Simulation summary

Compound & Space group & System & Theory & Remark & Conduction-band effective mass [mₑ] \\
\hline
Sn2Ge2SeSTe2 & Pc & 2 + 2 superlattice & GGA-PBEsol & doubtful & 0.35 \\
Ga$_{4}$Se$_{3}$STe$_{2}$ & Cm & - & GGA-PBEsol & - & 0.33 \\
AlSiP & P3m1 & - & r²SCAN & - & 0.34 \\
ScSeF & P4/nmm & - & mBJ & - & 0.58 \\
SrLiCuO$_{2}$ & Imma & 1 + 1 superlattice & optB88-vdW & - & 0.88 \\
CsBiTe$_{2}$ & R3m & - & rMS-RPBEl & - & 0.16 \\
KNaCu2Te2 & P-3m1 & - & LDA (VWN) & - & 0.08 \\
Li$_{2}$TaNbO$_{4}$ & P$\bar{3}$m1 & 2 + 2 superlattice & TASK & - & 2.00 \\